Relaxed structures from a DFT study of the reaction SiH3N(CH3)2* → SiH2N(CH3)2* + H* on Co/Si-terminated CoSi(100) precovered with 8.5 Cl per nm²

They can include metastable forms and reference structures, such as a clean host or a free molecule. Learned potentials proposed many of the starting structures, and made any amorphous part.

A slab (Cl10Co48Si48), relaxed in rev-vdW-DF2 with the first 48 atoms held:
106
Lattice="12.4992 0 0 -3.1248 9.3744 0 0 0 27.5" pbc="T T F"
Co 0 2.219 6
Co 6.25 2.219 6
Co 3.125 5.344 6
Co 9.374 5.344 6
Co 0 8.469 6
Co 6.25 8.469 6
Si 0.983 0 6.055
Si 7.232 0 6.055
Si 4.107 3.125 6.055
Si 10.357 3.125 6.055
Si 0.983 6.25 6.055
Si 7.232 6.25 6.055
Si 4.687 0.58 6.874
Si 10.937 0.58 6.874
Co 2.468 1.562 6.929
Co 8.718 1.562 6.929
Si 1.562 3.704 6.874
Si 7.812 3.704 6.874
Co -0.657 4.687 6.929
Co 5.593 4.687 6.929
Si -1.562 6.829 6.874
Si 4.687 6.829 6.874
Co 2.468 7.812 6.929
Co 8.718 7.812 6.929
Co 4.687 2.468 8.21
Co 10.937 2.468 8.21
Co 1.562 5.593 8.21
Co 7.812 5.593 8.21
Co -1.562 8.718 8.21
Co 4.687 8.718 8.21
Si 0.58 1.562 8.264
Si 6.829 1.562 8.264
Si 3.704 4.687 8.264
Si 9.954 4.687 8.264
Si 0.58 7.812 8.264
Si 6.829 7.812 8.264
Co 5.344 0 9.138
Co 11.594 0 9.138
Si 3.125 0.983 9.084
Si 9.374 0.983 9.084
Co 2.219 3.125 9.138
Co 8.469 3.125 9.138
Si 0 4.107 9.084
Si 6.25 4.107 9.084
Co -0.906 6.25 9.138
Co 5.344 6.25 9.138
Si 3.125 7.232 9.084
Si 9.374 7.232 9.084
Co 0.016 2.234 10.418
Co 6.278 2.231 10.403
Co 3.128 5.316 10.431
Co 9.367 5.333 10.443
Co 0.01 8.475 10.425
Co 6.265 8.472 10.398
Si 7.241 0.011 10.45
Si 4.114 3.114 10.475
Si 10.357 3.132 10.48
Si 0.969 6.222 10.529
Si 7.242 6.231 10.518
Si -2.146 9.364 10.489
Si 4.715 0.542 11.269
Si 10.944 0.543 11.302
Co 8.723 1.542 11.322
Si 7.841 3.671 11.342
Co 5.641 4.661 11.338
Si 4.688 6.821 11.278
Co 2.479 7.758 11.28
Co 8.727 7.784 11.311
Co 2.463 1.552 11.385
Si 1.571 3.709 11.353
Co -0.596 4.639 11.357
Si -1.602 6.772 11.371
Co 4.722 2.419 12.543
Co 10.906 2.433 12.547
Co 4.737 8.756 12.511
Co -1.505 8.688 12.579
Si 0.551 1.603 12.728
Si 3.782 4.604 12.708
Co 7.725 5.508 12.715
Co 1.666 5.625 12.735
Si 6.853 7.847 12.707
Si 6.87 1.546 12.821
Si 9.96 4.659 12.755
Si 0.609 7.778 12.816
Co 5.308 6.185 13.389
Co 2.248 9.306 13.363
Co 8.548 9.339 13.407
Si 3.253 0.817 13.494
Co 8.516 2.989 13.489
Co 2.196 3.092 13.531
Co -0.87 6.096 13.459
Si 3.259 7.282 13.487
Si 9.5 0.858 13.714
Si 6.248 3.933 13.661
Si -0.169 3.886 13.755
Si -2.512 7.688 14.312
Cl 8.328 6.319 14.797
Cl 2.016 4.828 14.963
Cl 2.655 1.557 15.429
Cl 4.373 6.777 15.373
Cl 8.705 3.352 15.579
Cl 5.552 3.656 15.632
Cl 9.051 0.225 15.676
Cl -0.589 3.268 15.73
Cl -1.068 6.7 15.69
Cl 9.188 9.196 15.674
